{"compound": "hcp Co", "space_group": "P63/mmc", "system": "dilute Mg solute", "method": "r2SCAN meta-GGA", "ΔH_sol(Mg on Co site) [eV]": 1.25, "Co-site substitutional solution enthalpy of Mg at solute saturation [eV]": 1.25, "volume change per Mg atom substituting for Co [Å^3]": 3.2}